DFT results

compound; system; method; internuclear distance R(O-H) of the ruptured bond in the reaction product [angstrom]; Mayer bond order of the broken O-H bond in the product; newly formed Rh–O bond distance in the product [angstrom]; Mayer bond order of the new Rh-O bond in the product; newly formed Rh–H bond distance in the product [angstrom]; Mayer bond order of the new Rh-H bond in the product
gas-phase oxidative addition Rh(hfac)(CO) + CH3OH → RhH(CH3O)(hfac)(CO); hfac: hexafluoroacetylacetonate; ωB97X-D3(BJ); 2.63; 0.03; 1.93; 0.86; 1.50; 0.96